Computed values

When the reaction MoH2Cp2* → MoH2(Cp)* + (Cp)* on Mo(110) precovered with 11.4 NH per nm² (1.75 nm² cell) is calculated with harmonic transition-state theory on rev-vdW-DF2 (remark: this method missed its lab check on clean surfaces' barriers; it may split as it lands; may be too fast, as any rise to the separated fragments isn't counted), the log10 of the forward rate constant in s⁻¹ at 200 °C is -6.3, the log10 of the forward rate constant in s⁻¹ at 300 °C is -3.0 and the log10 of the forward rate constant in s⁻¹ at 400 °C is -0.7. When the reaction Rh(acac)(cod)* → Rh(acac)* + cod* on Rh(111) precovered with 23.5 B per nm² (1.57 nm² cell, acac: acetylacetonate, cod: 1,5-cyclooctadiene) is calculated with harmonic transition-state theory on optB88-vdW//rev-vdW-DF2 (remark: the same calculation in rev-vdW-DF2 missed its lab check on clean surfaces' barriers; the surface itself rearranges; an adsorbed state may be short-lived; the layer has a lower arrangement that the search missed; the barrier may be far too high, as the path may not begin at the reactant's lowest pose; the layer rearranges into a higher form than its reference, and a lower one may exist; the search may have missed a lower arrangement of the layer; the path may rise further; only an estimate, as no saddle converged; may be too fast, as any rise to the separated fragments isn't counted), the log10 of the forward rate constant in s⁻¹ at 200 °C is 5.4, the log10 of the forward rate constant in s⁻¹ at 300 °C is 6.8 and the log10 of the forward rate constant in s⁻¹ at 400 °C is 7.7. We ran harmonic transition-state theory on rev-vdW-DF2 on the reaction IrCp(CO)2* + O* → IrCp(CO)* + CO2* on Ir(211) precovered with 7.7 O per nm² (1.82 nm² cell) (remark: this method missed its lab check on clean surfaces' barriers; an adsorbed state may be short-lived; the barrier may be too low, as DFT didn't follow the whole path; DFT didn't follow the whole path; may be too fast, as any rise to the separated fragments isn't counted) and found that its base-10 logarithm of the per-site forward rate constant in s⁻¹ at 200 °C and unit coverages is -6.5, its base-10 logarithm of the per-site forward rate constant in s⁻¹ at 300 °C and unit coverages is -3.1 and its base-10 logarithm of the per-site forward rate constant in s⁻¹ at 400 °C and unit coverages is -0.7. When the reaction Ru(EtCp)* + O* → Ru* + cyclo[C(CH2CH3)(O)CHCHCHCH]* on Ru(10-15) is calculated with harmonic transition-state theory on rev-vdW-DF2 (remark: this method missed its lab check on barriers; an adsorbate's ring lies on the surface, and has nearly left its metal; the saddle is only one stage's, and another may be higher; the barrier may be far too high, as the path may not begin at the reactant's lowest pose; DFT didn't follow the whole path), the base-10 logarithm of the per-site forward rate constant in s⁻¹ at 200 °C and unit coverages is -15.7, the base-10 logarithm of the per-site forward rate constant in s⁻¹ at 300 °C and unit coverages is -10.7 and the base-10 logarithm of the per-site forward rate constant in s⁻¹ at 400 °C and unit coverages is -7.2.